Calculated properties

When YV6Sn4Ge2 [P6/mmm] is calculated with DFT-r2SCAN, the theoretical E_g (with SOC) is 0.00 eV.